At the r2SCAN+rVV10 level, the reaction Ru(chd)(CO)3 → C9H7O3Ru* + H* (by C-H scission; Ru(chd)(CO)3 = tricarbonyl(1,3-cyclohexadiene)ruthenium) at a full inhibitor layer of butanal (bound by butanal → C4H7O* + ½ H2; 3.8 per nm²), less one molecule per cell, on bare Ru(0001) (1.57 nm² cell) (remark: an unconfirmed saddle; the inhibitors move aside, over an unknown barrier) shows a partial charge of the reacting Ru atom at the transition state from Bader analysis of 0.12 e, a partial charge of the reacting C atom at the transition state from Bader analysis of -0.23 e and a partial charge of the reacting H atom at the transition state from Bader analysis of -0.02 e.